DFT results

Within LDA on r2SCAN+rVV10 geometries, an m-HfO2 (-111) slab in vacuum (P21/c, 6 cation layers) (bare slab, 2 Nd_Hf + 1 V_O per 44 Å² cell, Nd in the middle layers) (remark: not checked against measurements) is found to have a solution energy (taking up hexagonal Nd2O3 and giving off monoclinic HfO2) of 0.841 eV per Nd and a magnitude of the doping-induced change in the vacuum-level step of 0.39 eV.